DFT results

Formula; Space group; Theory; Remark; Mixing energy relative to CoSi2 and RhSi2 in the Fm-3m structure [meV per atom]
cobalt rhodium silicide CoRhSi4; P4/mmm; RPA@r²SCAN; doubtful: the cell and its end members may not have kept one structure; -8.015